First-principles data

At the HSE level, the neutral C self-interstitial (C$_{\mathrm{i}}$) in Ta$_{7}$WC$_{4}$ (No. 6) (periodic cell with 24 atoms) shows a density of states within about 0.4 eV of the Fermi level of 0.271 states/eV per atom.